Calculated properties

Calculations on a neutral Zr vacancy in ZrTiN2 in R-3m (28-atom cell, from the pure elements) with PBE yield an E_f of 2.33 eV.
With PBEsol, we obtain for a neutral carbon-on-germanium antisite defect (next to 1 C) in Si6Ge3CSn2 in No. 1 (relative to the pure elements, supercell of 36 atoms) an E_f of 2.56 eV.
With PET-OMat-S (machine-learned potential), we obtain for a neutral Nb-on-Zr antisite in ZrNbN2 in P3m1 (36-atom cell, from the pure elements) an E_f of 1.35 eV.
With PBEsol, we obtain for a neutral Al-on-Ga antisite in GaAl3N2As2 in R3m (32-atom cell, from the pure elements) an E_f of -0.64 eV.
With PBEsol, we obtain for a neutral O vacancy (site 2 of 3) in SnSi3O8 in Immm (48-atom cell, from the pure elements) an E_f of 6.36 eV.
With PBEsol, we obtain for a neutral Ir-on-Pa antisite in PaIr3 in P4/mmm (under +2.4% of biaxial strain in the (001) plane, 32-atom cell, Ir-rich) an E_f of 2.82 eV.
Calculations on a neutral Pb-on-Zn antisite in PbZnO2 in P4/nmm (32-atom cell, from the pure elements) with TPSS (remark: doubtful: it includes the strain energy of another functional's geometry) yield an E_f of 1.61 eV.
Calculations on a neutral yttrium vacancy in cubic Laves phase YIr2 (Y-rich environment, 24 atoms per supercell) with PBEsol yield an E_f of 3.87 eV.
With PBEsol, we obtain for a neutral aluminum vacancy in wurtzite aluminum nitride in No. 186 (36-atom supercell at -0.5% equibiaxial strain parallel to (0001), N-rich growth conditions) an E_f of 6.62 eV.
Calculations on a neutral O interstitial in H2CdO2 in P-3m1 (under -1.6% of biaxial strain in the (0001) plane (on the ordered crystal's own axes), 45-atom cell, from the pure elements) with MACE-MPA-0+D3(BJ) (machine-learned potential) yield an E_f of 0.72 eV.
With PBEsol, we obtain for a neutral In-on-Ag antisite in φ-AgIn2 in I4/mcm (24-atom cell, Ag-rich) (remark: doubtful: it includes the strain energy of another functional's geometry) an E_f of 0.24 eV.
Calculations on a neutral As vacancy (site 1 of 6) in InGaAlAs3 in P1 (24-atom cell, from the pure elements) with revPBE (remark: doubtful: it includes the strain energy of another functional's geometry) yield an E_f of 2.60 eV.
With PBEsol, we obtain for a neutral N vacancy (site 2 of 4) in YInSc4N6 in Cmmm (24-atom cell, from the pure elements) (remark: doubtful: it includes the strain energy of another functional's geometry) an E_f of 1.96 eV.
With PBEsol, we obtain for neutral oxygen in an interstitial position in HfZrC2 in No. 166 (relative to the pure elements, supercell of 28 atoms) (remark: doubtful) an E_f of 0.75 eV.
With PET-MAD-S 1.6 (machine-learned potential), we obtain for a neutral N-on-C antisite in Ti2CN in R-3m (28-atom cell, from the pure elements) an E_f of -1.81 eV.
Calculations on a neutral nitrogen vacancy (site 1 of 2) in β-tin nitride in No. 176 (Sn-rich environment, 28 atoms per supercell) with PBEsol yield an E_f of 1.51 eV.
With r2SCAN+D3(BJ), we obtain for a neutral selenium vacancy (site 1 of 4) in NbMoS2Se2 in No. 156 (relative to the pure elements, supercell of 36 atoms) an E_f of 3.23 eV.
With PBEsol, we obtain for a neutral H interstitial in TaW2 in Fmmm (36-atom cell, W-rich) (remark: doubtful: it includes the strain energy of another functional's geometry) an E_f of -0.14 eV.
With PBE, we obtain for a neutral silicon vacancy (site 3 of 4) in silica in No. 1 (Si-rich environment, 24 atoms per supercell) an E_f of 14.03 eV.
Calculations on a neutral Pb-on-Se antisite (site 1 of 2) in Pb5S2Se3 in C2/m (30-atom cell, from the pure elements) with r2SCAN (remark: doubtful) yield an E_f of 2.93 eV.
With r2SCAN+D3(BJ), we obtain for a neutral bismuth-on-selenium antisite defect (6-fold site) in laitakarite (Bi4Se3) (Se-rich environment, 28 atoms per supercell) (remark: doubtful: it includes the strain energy of another functional's geometry) an E_f of 2.27 eV.
Calculations on a neutral selenium vacancy in PtSSe in No. 12 (relative to the pure elements, supercell of 36 atoms) with rev-vdW-DF2 (remark: doubtful: it includes the strain energy of another functional's geometry) yield an E_f of 1.82 eV.
With PBE, we obtain for a neutral oxygen vacancy (site 8 of 8) in HfTi3O8 in No. 6 (relative to the pure elements, supercell of 24 atoms) (remark: doubtful: it includes the strain energy of another functional's geometry) an E_f of 5.69 eV.
With PBEsol, we obtain for a neutral O vacancy (site 16 of 16) in Ba3SrMo4O16 in P1 (24-atom cell, from the pure elements) an E_f of 5.21 eV.